Computed values

marcasite-type copper diselenide(100) surface, 15.0 Å film; PBEsol; electronic density of states near the Fermi level (within about 0.2 eV) 0.444 states/eV per atom
intermetallic YRuBi(110) surface (F-43m), 9.4 Å film; PBE; electronic density of states near the Fermi level (within about 0.2 eV) 1.074 states/eV per atom
lanthanum ruthenium phosphide LaRu₂P₂ (I4/mmm), (101) surface plane, 3.8 Å film; PBE; electronic density of states near the Fermi level (within about 0.2 eV) 1.136 states/eV per atom
lead(II) chromate (PbCrO₄) (Cmmm), (010) surface plane, 6.7 Å film; PBEsol; electronic density of states near the Fermi level (within about 0.2 eV) 0.422 states/eV per atom; spin polarization P close to the Fermi level 79.17 %; maximum local spin moment 1.541 μB
AlBP2 (C2/m), (100) surface, 5.9 Å film; PBEsol; electronic density of states near the Fermi level (within about 0.2 eV) 0.233 states/eV per atom
hafnium zirconium vanadium nitride HfZrVN₃ (P3m1), (11-20) surface plane, 7.9 Å film; r2SCAN (remark: doubtful); electronic density of states near the Fermi level (within about 0.2 eV) 0.560 states/eV per atom
indium gallium telluride InGaTe₂ (R-3m); r2SCAN+rVV10; electronic density of states near the Fermi level (within about 0.2 eV) 0.422 states/eV per atom; mean Fermi speed 8.715 10⁵ m/s
cobalt nickel silicide CoNi₂Si₆ (P-3m1), (10-10) surface plane, 9.8 Å film; PBE; electronic density of states near the Fermi level (within about 0.2 eV) 0.327 states/eV per atom
tungsten molybdenum silicide WMoSi₄, (100)-oriented slab, about 8 Å thick ({001} on the underlying tetragonal axes); LDA; electronic density of states near the Fermi level (within about 0.2 eV) 0.571 states/eV per atom
intermetallic Mn₂ZnAl(110) surface (P4/mmm), 7.7 Å film; PBEsol; electronic density of states near the Fermi level (within about 0.2 eV) 0.813 states/eV per atom; spin polarization P close to the Fermi level -33.12 %; maximum local spin moment 2.915 μB
magnesium manganese germanide MgMnGe (P4/nmm), (001) surface plane, 6.4 Å film; PBE; electronic density of states near the Fermi level (within about 0.2 eV) 0.578 states/eV per atom; maximum local spin moment 2.257 μB
NbWSi4 (Cmmm); PBEsol; electronic density of states near the Fermi level (within about 0.2 eV) 0.257 states/eV per atom
2H-TaS2 (P63/mmc), sheet, 3 layers; rVV10; electronic density of states near the Fermi level (within about 0.2 eV) 0.825 states/eV per atom
HfMoCN(11-20) surface (P3m1), 7.4 Å film; PBEsol; electronic density of states near the Fermi level (within about 0.2 eV) 0.561 states/eV per atom
FeSb2 (Pnnm), (010) surface, 16.3 Å film; WC; electronic density of states near the Fermi level (within about 0.2 eV) 0.870 states/eV per atom; spin polarization P close to the Fermi level -35.49 %; maximum local spin moment 2.000 μB
cobalt metal (Co), (0001)-oriented slab, about 8 Å thick, with Ir for the outermost Co; PBEsol; electronic density of states near the Fermi level (within about 0.2 eV) 1.119 states/eV per atom; spin polarization P close to the Fermi level -4.98 %; maximum local spin moment 1.646 μB
tungsten cobalt boride W₂CoB₂ (Immm); RPBE; electronic density of states near the Fermi level (within about 0.2 eV) 0.478 states/eV per atom
barium copper gallium phosphide BaCuGaP₂ (I-4m2); vdW-DF-cx (remark: doubtful); electronic density of states near the Fermi level (within about 0.2 eV) 0.106 states/eV per atom
Ni₂SiGe(010) surface (Pmc2₁), 5.7 Å film; PBE; electronic density of states near the Fermi level (within about 0.2 eV) 0.656 states/eV per atom
LiAg (I41/amd), (001) surface, 7.5 Å film; PBE (remark: doubtful); electronic density of states near the Fermi level (within about 0.2 eV) 0.269 states/eV per atom
hafnium tin selenide HfSnSe₄ (P2/m); PBE+D3(BJ); electronic density of states near the Fermi level (within about 0.2 eV) 0.226 states/eV per atom
lanthanum rhodium arsenide LaRh₂As₂ (P4/nmm), (100) surface plane, 6.5 Å film; WC; electronic density of states near the Fermi level (within about 0.2 eV) 0.726 states/eV per atom
lead germanide PbGe₃ (P3m1); PBE; electronic density of states near the Fermi level (within about 0.2 eV) 0.129 states/eV per atom
intermetallic MoRu₃ (P6₃/mmc); PBEsol; electronic density of states near the Fermi level (within about 0.2 eV) 0.929 states/eV per atom
hexagonal close-packed elemental rhodium(10-11) surface, 12.3 Å film; optB88-vdW; electronic density of states near the Fermi level (within about 0.2 eV) 1.707 states/eV per atom
intermetallic FePt₂Ni (Pmmm); PBEsol; electronic density of states near the Fermi level (within about 0.2 eV) 1.085 states/eV per atom; mean Fermi speed 3.116 10⁵ m/s; spin polarization P close to the Fermi level -28.08 %; maximum local spin moment 2.934 μB
GeC₃(100) surface (Imm2), 7.1 Å film; PBEsol; electronic density of states near the Fermi level (within about 0.2 eV) 0.127 states/eV per atom
tin germanide SnGe (R-3m), (0001) surface plane, 21.5 Å film, hydrogen-capped; PBEsol (remark: doubtful); electronic density of states near the Fermi level (within about 0.2 eV) 0.036 states/eV per atom
intermetallic Nb₂WMo₂(100) surface (C2/m), 13.0 Å film; revPBE; electronic density of states near the Fermi level (within about 0.2 eV) 0.656 states/eV per atom
zirconium tungsten carbide ZrWC₂, (11-20)-oriented slab, about 9 Å thick (on the ordered crystal's own axes); r2SCAN; electronic density of states near the Fermi level (within about 0.2 eV) 0.441 states/eV per atom
indium carbide InC (P6₃/mmc), (0001) surface plane, 10.0 Å film; PBEsol; electronic density of states near the Fermi level (within about 0.2 eV) 0.476 states/eV per atom
hafnium titanium nitride HfTiN₂ (P4/mmm), (110) surface plane, 8.8 Å film; PBE; electronic density of states near the Fermi level (within about 0.2 eV) 0.518 states/eV per atom